Calculated properties

NiPbCl6 [R-3] was studied in PBEsol (remark: doubtful: the gap is so narrow that the bands may be inverted), where its hole mass (harmonic mean over directions) equals 1.187 m_e.